O3-NaCoO2 (R-3m), +1% uniaxial strain along [1-100] / GLLB-SC (remark: doubtful) / harmonic mean of the directional hole effective masses 3.985 m_0
RbGaP (C2/m) / DFT (LDA) / harmonic mean of the directional hole effective masses 0.395 m_0
C20H16 (P-1, no. 2), at a pressure of 4.5 GPa / rVV10 (remark: doubtful: the cell isn't fully relaxed) / harmonic mean of the directional hole effective masses 2.131 m_0
C5FeSe5 (C2/c, no. 15) / DFT-r2SCAN / harmonic mean of the directional hole effective masses 1.186 m_0